Computed values

We ran GGA-PBEsol on monoclinic BiSbS₃ (C2, monoclinic) (+2% isotropic strain within the (001) plane) and found that its mean electron effective mass is 0.34 electron masses.
When MgO (ε_[111] = -3%, uniaxial) is calculated with DFT-LDA, the mean electron effective mass is 0.37 electron masses.
We ran r²SCAN on monoclinic ordered Ge₂.₅Sn₀.₅N₄ (Pm, monoclinic) (-1% isotropic strain within the (100) plane) and found that its mean electron effective mass is 0.23 electron masses.
When tetragonal ordered Ba₀.₅Ca₀.₅SnO₃ (P4/mmm, tetragonal) is calculated with GGA-PBE, the mean electron effective mass is 0.17 electron masses.
When tetragonal BSbO₄ (I-4, tetragonal) is calculated with DFT-LDA, the mean electron effective mass is 0.57 electron masses.
We ran rVV10 on 2H-MoTe₂ (P6₃/mmc, hexagonal) (ε_[1-100] = +2.4%, uniaxial) (remark: doubtful) and found that its mean electron effective mass is 0.58 electron masses.
When GeSi9 (R3m) is calculated with GFN1-xTB (tight binding), the mean electron effective mass is 0.38 electron masses.
We ran GGA-PBE on rhombohedral ordered In₀.₅Ga₀.₅AlO₃ (R3, rhombohedral) (-0.8% isotropic strain within the (0001) plane) and found that its mean electron effective mass is 0.29 electron masses.